Within rev-vdW-DF2, the reaction Ru(CO)5* + O* → Ru(CO)4* + CO2* on Ru(0001) precovered with 5.0 O per nm² (periodic surface cell of 1.59 square nanometres) (remark: the barrier may be far too high, as the path may not begin at the reactant's lowest pose) is found to have a Ru-C distance in the transition state (breaking bond) of 2.15 Å, a C-O distance in the transition state (forming bond) of 1.78 Å, a magnitude of the transition state's imaginary frequency (rigid slab) of 452 cm-1, a net Bader charge on the adsorbate in the transition state of -1.31 e and a zero-point correction to the forward barrier of 0.01 eV.